We ran transition-state theory on HSE06-D3(BJ)//r2SCAN+rVV10 on the reaction [C2H2N3]* + HfCl4 → Cl* + [C2H2N3]HfCl3* at a full inhibitor layer of 1,2,4-triazole (bound by triazole + OH* → C2H2N3* + H2O; 4.2 per nm²) on OH-terminated amorphous HfO2 (6.7 OH nm⁻²) (1.19 nm² cell, gas at 10 Pa) (remark: not checked against measurements; from a constrained structure, not a true saddle; one patch of a glass that a learned potential made; the product can fall back, so it assumes a further step that takes 1 s; with estimated vibrations) and found that its common logarithm of the net per-site reaction rate in s⁻¹ at 150 °C, competition from other reactions ignored is 0.7, its common logarithm of the net per-site reaction rate in s⁻¹ at 250 °C, competition from other reactions ignored is 0.6 and its common logarithm of the net per-site reaction rate in s⁻¹ at 350 °C, competition from other reactions ignored is -1.2.